Task: estimate the r2SCAN meta-GGA result for Ca8MgNiPtCd in Imm2 (wavelength: 633, thickness: 10).
Answer: CIELAB b* 5, chroma C* 6, solar absorption efficiency of a flat surface 33 %, light transmittance τv of a layer of thickness 10 nm under daylight illumination 43 %, width of the energy window where the principal components of Re ε differ in sign 0.00 eV and 633 nm reflectivity contrast between light polarizations 1 points